{"formula": "cubic Cd3MnO4", "sg": "Pm-3m", "xc": "DFT-PBEsol", "crystallographic density Dx [g/cc]": 7.564, "mean NN distance [Å]": 2.322, "cell parameter a [Å]": 4.644, "⟨d⟩ from the Cd site to its 6 NNs [Å]": 2.322}